Computed values

crystal; case; method; remark; net Si deposition per ALD cycle at 300 °C [atoms/nm²]; net Ti deposition per ALD cycle at 300 °C [atoms/nm²]; net Si deposition per ALD cycle at 400 °C [atoms/nm²]; net Ti deposition per ALD cycle at 400 °C [atoms/nm²]
thermal ALD of TiSi2 on Si/Ti-terminated C54-TiSi2(131) (axes a < b < c) from TiI4, then SiH4, then H2; doses: 10 Pa for 2 s then 100 Pa for 10 s then 100 Pa for 10 s, with 5 s purges; a mean-field microkinetic model on rev-vdW-DF2 (worse than guessing on published processes); "this model missed its lab check; some by-products' volatility is assumed; saturation is unsure, as dense layers rebuild the surface; by-products leave only because the model's crowding weakens their binding; self-limited growth"; 0.58; 0.29; 4.8; 2.4